v2-sregTM predicts that monoclinic Sr2Pt2Al3 [C2/m] has an electronic density of states near the Fermi level (within about 0.4 eV) of 0.442 states/eV per atom.

r²SCAN+D3(BJ) predicts that a neutral hydrogen interstitial defect in tetragonal V5Ga3 [I-4m2] (supercell size: 32 atoms) has an electronic density of states near the Fermi level (within about 0.4 eV) of 0.628 states/eV per atom.